First-principles data

orthorhombic ZnSiN₂ (Pna2₁) / DFT-PBE / calculated direct band gap: 3.454 eV
CsCl, thin film exposing the (001) face, ca. 14 Å thick / DFT-HSE06 / calculated direct band gap: 5.855 eV
InAlPAs (P3m1) / DFT-PBE / calculated direct band gap: 0.739 eV
ordered Rb₀.₅K₀.₅Cl (R3̄m), (112̄0) surface plane, slab thickness = 6.8 Å / PBE0@PBE / calculated direct band gap: 6.068 eV